DFT results

Within r²SCAN, a Mg–vacancy defect pair (Mg_Si–V_O) in quartz (SiO2) (P3221, #154) (charge 0, atom: Mg with 3 O at 1.82 to 1.84 Å, part of the defect) is found to have a ground-state q_Bader(Mg) of 1.67 e.